Computed values

Task: estimate the diffusion Monte Carlo on cohesion (with LDA's fixed nodes, against r²SCAN) result for Mg3ZrB6O14 (space group Cm).
Answer: correction by diffusion Monte Carlo to the cohesive energy -0.05 eV per atom